First-principles data

SnAuCa (space group #44), structure optimized with r2SCAN, axes chosen so that c > b > a
functional: DFT (r2SCAN)
resistivity–mean free path product for transport along a, constant-λ approximation: 32.7 ×10⁻¹⁶ Ω m²
b-axis ρ₀λ figure of merit in the constant-mean-free-path approximation: 17.4 ×10⁻¹⁶ Ω m²
ρλ along the c axis at constant λ: 38.6 ×10⁻¹⁶ Ω m²
ρ_0λ from the directionally averaged conductivity in the constant-mean-free-path approximation: 26.3 ×10⁻¹⁶ Ω m²

polar orthorhombic HfO2 (space group 29) with cation-site Al at 6.25% and compensating O vacancies on 1.56% of the O sublattice, (111) film, +1% biaxial strain, one Hf30Al2O63 SQS
functional: HSE06 on r²SCAN+rVV10 geometries
remark: not checked against measurements
calculated band-gap energy (counting any defect levels): 5.33 eV

bare (0001)-oriented α-Al2O3 substrate, ordered monolayer of the thiol C11H24OS (R-SH → RS* + H*, R = 11-hydroxyundecyl, H* on a surface anion), packing density 5.11 molecules/nm², 1 per supercell
functional: r²SCAN+rVV10 on rev-vdW-DF2 geometries
remark: not checked against measurements
reaction energy per molecule relative to the uncoated surface and gas-phase molecules (negative = favorable): -2.40 eV

shorted capacitor of polar (Pca21) Hf0.5Zr0.5O2 (001) on W(110) and under Mo(110), 8 cation planes thick, ordered alloy, bcc W and bcc Mo strained to fit the film, abrupt single-domain model, polarization counted from cubic fluorite
functional: LDA on r²SCAN+rVV10 geometries
remark: not checked against measurements; sensitive to the k-mesh; such voltages were far off in lab checks, mostly with the wrong sign
top-minus-bottom electron barrier asymmetry at D = 0, expressed as a voltage: -0.15 V

an isolated pair of neutral He and Te atoms, lowest electronic state found, relative to the separate atoms
functional: scalar-relativistic Hartree-Fock
remark: not checked against measurements
interaction energy at a separation of 2.4 Å: 0.445 eV
interaction energy at a separation of 2.6 Å: 0.246 eV
interaction energy at a separation of 2.8 Å: 0.135 eV
interaction energy at a separation of 3 Å: 0.073 eV

ordered Hf0.5Zr0.5O2 (space group #65), gallium-on-hafnium substitution
functional: DFT (r2SCAN)
remark: this charge state isn't settled
d_min(Ga–O), q = +2: 1.84 angstrom
off-centre displacement of the Ga atom at charge +2: 0.42 angstrom
d_min(Ga–O), q = 0: 1.99 angstrom
off-centre displacement of the Ga atom at charge 0: 0.09 angstrom

bare TiN(100), reaction RuCp2 → C10H9Ru* + H* (by C-H scission, on the surface's metal atoms; RuCp2 = bis(cyclopentadienyl)ruthenium) at a full inhibitor layer of bis(dimethylamino)dimethylsilane (bound by SiMe2(NMe2)2 → SiC4H12N* + C2H6N*; 1.1 per nm²), less one molecule per cell,, 1.78 nm² cell, gas at 10 Pa
functional: transition-state theory on rev-vdW-DF2//r²SCAN+rVV10
remark: not checked against measurements; an unconfirmed saddle; assumes that the H is carried off; other bonds change too; with estimated vibrations
common logarithm of the net per-site reaction rate in s⁻¹ at 150 °C, competition from other reactions ignored: -2.4
common logarithm of the net per-site reaction rate in s⁻¹ at 250 °C, competition from other reactions ignored: -1.9
common logarithm of the net per-site reaction rate in s⁻¹ at 350 °C, competition from other reactions ignored: -1.5

Y-doped wurtzite GaN with Y on 33.3% of cation sites, (0001) film, +3% biaxial strain, one Ga32Y16N48 SQS, single-domain
functional: DFT-PBEsol
remark: not checked against measurements
elastic stiffness constant C11: 205 GPa
elastic stiffness constant C12: 103 GPa
elastic stiffness constant C13: 99 GPa
elastic stiffness constant C33: 183 GPa
elastic stiffness constant C44: 73 GPa

amorphous oxide with a metal composition of In:Ga:Zn = 5:1:3, Zn atom (bonded to 4 O at 1.97 to 2.01 Å), pristine, quenched model 2
functional: r²SCAN with semicore states
remark: such values missed their lab check; a learned potential made the glass
⁶⁷Zn quadrupolar coupling constant C_Q: 21.0 MHz

bare Ru(0001), Ti atom (in C6H18N3Ti; bonded to 3 N, and to 3 Ru of the surface) of the adsorbed product of the step Ti(NMe2)4 → Ti(NMe2)3* + NMe2*, coverage 0.99 per nm²
functional: RPBE ΔSCF on r²SCAN+rVV10 geometries
remark: its lab check passed, but had no case like this; its calibration, in a metal, may not carry over; the product may have lower forms; less sure for a transition metal in a compound
Ti 2p3/2 binding energy (referenced to the Fermi level, calibrated to one measured line): 454.54 eV

silicon (100) surface, 2×1 dimer reconstruction, with one chlorine atom on each dimer atom, reaction SiH3Me → SiH2Me* + H* (opening one of the surface's Si-Si bonds; SiH3Me = methylsilane), 1.18 nm² supercell, gas pressure 10 Pa
functional: transition-state theory on HSE06-D3(BJ)//r²SCAN+rVV10
remark: r2SCAN+rVV10 missed its lab check on sticking probabilities; a higher saddle may lie on the way; with estimated vibrations
common logarithm of the forward reaction rate coefficient (per second, from the adsorbed state) at 250 °C: -9.1

W(CO)3 on tetragonal WSi2(112) with Si termination
functional: RPBE//rev-vdW-DF2
remark: the same calculation in rev-vdW-DF2 missed its lab check
E_form using solid W and CH4, H2O and H2 gases as references: 4.89 eV

Al(CH3)3I adsorbed on the Al-terminated Al3Ti(110) surface
functional: rev-vdW-DF2
Bader net charge Q_ads: -0.78 e
change in work function due to adsorption of one adsorbate per 1.4 nm²: 0.41 eV
highest harmonic vibrational frequency of the adsorbate: 3044 cm-1

monoclinic hafnium oxide (space group #14), tin-on-hafnium substitution, spin magnetic moments of 1 and 0 μB in charge states +1 and 0, respectively
functional: hybrid DFT (HSE06)
remark: the host also self-traps holes; such energies were too low in their lab check
vertical optical ionization energy, hole to the valence band, initial charge state +1: 1.39 eV

oxygen vacancy near the a-ZrO2/a-SiO2 interface, 0.3 Å into the amorphous ZrO2 from interface 1, total charge +1, reaction: H in the O vacancy → the vacancy + H on a nearby anion
functional: HISS + transition-state theory with a kT/h prefactor
remark: one path at one site in one model; may include a change elsewhere in the stack; not checked against measurements
log10 of the forward rate constant (s⁻¹) from the ZPE-corrected barrier at 125 °C: -14.7
log10 of the forward rate constant (s⁻¹) from the ZPE-corrected barrier at 400 °C: -3.2

Mo(CO)6 on C(100)-(2×1):H with one H per dimer carbon, molecular adsorption, coverage 0.99 nm⁻²
functional: ωB97M-V//r²SCAN+rVV10
remark: not checked against measurements
ΔE_ads (negative means binding): -0.44 eV

isolated Ni adatom on an unsupported hBN monolayer
functional: rev-vdW-DF2
favored charge state with the Fermi energy at the gap centre: 0.00 e

the gas-phase ion-pair formation e⁻ + HfCp2(NH2)2 → HfCp2(NH2)⁺ + NH2⁻ + e⁻
functional: ωB97M-V//ωB97X-D3(BJ)
remark: not checked against measurements
thermodynamic threshold energy at 0 K: 8.35 eV

bare Ru(0001) versus methylated amorphous SiO2 (a model of SiOCH), with 2.8 Si-CH3 and 1.4 OH per nm², initial uptake of RuO4 after the inhibitor butyl(dimethylamino)dimethylsilane (100 Pa; a full layer wherever it stays), precursor at 10 Pa
functional: transition-state theory on optB88-vdW//r²SCAN+rVV10 (no better than guessing on published processes)
remark: r2SCAN+rVV10 missed its lab check on sticking probabilities; first steps on ideal surfaces, not a film's selectivity; one patch of a glass that a learned potential made; the limits are for a further step that takes 1 s or no time; the slab may have a lower form; this approach missed its lab check on selectivity; uptake on Ru(0001) may be too high; uptake on SiOCH may be too low
lower bound on the base-10 logarithm of the uptake rate on Ru(0001) relative to SiOCH at 350 °C: 7.0
upper limit of the common logarithm of the uptake rate on Ru(0001) divided by that on SiOCH, 350 °C: 8.9

gas-phase dipolar dissociation e⁻ + P(SiH3)3 → P(SiH3)2⁻ + SiH3⁺ + e⁻
functional: B2GP-PLYP-D3(BJ)//ωB97X-D3(BJ)
remark: not checked against measurements
thermodynamic threshold energy at 0 K: 8.89 eV

α-cristobalite SiO2(101) surface with a single-silanol density of 4.9 nm⁻², reaction O-Hf(C5H5)(NMe2)2* + H → O-Hf(C5H5)(NMe2)* + HNMe2 (ligand's removal by a hydrogen atom; following O-H* + HfCp(NMe2)3 → O-Hf(C5H5)(NMe2)2* + HNMe2; the grafted Hf is bonded to one O of the surface), A = 1.63 nm² per surface cell
functional: ωB97M-V//r²SCAN+rVV10
remark: not checked against measurements; other bonds change too
reaction energy with both reactants and products at infinite separation: -0.42 eV
reaction energy excluding product desorption (separated reactants to adsorbed products): -1.62 eV
desorption energy of the gas-phase product: 1.19 eV

threefold-coordinated Ge atom bonded to two Ge and one O, close to the SiO2/Ge(001) interface, 0.6 Å into the Ge from interface 1, total charge 0, reaction: Ge• + H2 → Ge-H + H
functional: RPBE
remark: one path at one site in one model; the released atom ends up bonded, not free; not checked against measurements
IS energy referenced to the separated reactants, neutral dangling bond and gas-phase H2: 0.51 eV
E_TS relative to neutral DB + H2(g): 1.26 eV
reaction energy for infinitely separated reactants and products: 1.74 eV

amorphous oxide with a metal composition of In:Ga:Zn = 5:1:6, O atom (bonded to 2 In and 2 Zn at 1.94 to 2.20 Å), pristine, quenched model 2
functional: DFT (r2SCAN)
remark: such values missed their lab check; a learned potential made the glass
¹⁷O quadrupolar coupling constant C_Q: -1.31 MHz
EFG tensor asymmetry: 0.39

gallium zinc oxide (amorphous, 1 Ga per 2 Zn), O atom (bonded to 1 Ga and 2 Zn at 1.78 to 1.93 Å), pristine, quenched model 2
functional: LAK on r²SCAN geometries
remark: such values missed their lab check; a learned potential made the glass
¹⁷O quadrupolar coupling constant C_Q: 4.78 MHz